crystal; symmetry; system; theory; remark; result
zinc-blende SiGe; F-43m; P on Si's site next to interstitial F, an ordered alloy, charge 0, Cs symmetry; PBEsol at r²SCAN's lattice; -; "length of the F–Si bond at the defect center in a supercell of 64 lattice sites with single-k-point sampling 1.843 Å; mean bond length d_P–Ge from the defect P to its 4 nearest Ge atoms (64-atom host supercell, 1×1×1 k-mesh) 2.426 Å"
aminated monoclinic HfO2(001) slab with 3.8 NH2 and 3.8 OH per nm², both in bridge sites; -; "F atom (bonded to Si; accepting an H bond from N) of intact adsorbed SiF4, coverage 0.95 per nm²"; r²SCAN+rVV10; the surface is metastable, as it has a lower form; "F-Si bond distance 1.59 Å; hydrogen-bond distance to the H of the donor N–H group 1.96 Å; height above the topmost non-hydrogen atom of the adsorbate-free surface 2.1 Å"
clean (111) surface of copper; -; "F atom (bonded to Si; one of 2 alike) of intact adsorbed SiF2, coverage 1.14 per nm²"; r²SCAN+rVV10; -; "F-Si bond distance 1.59 Å; height above the topmost non-hydrogen atom of the adsorbate-free surface 2.9 Å"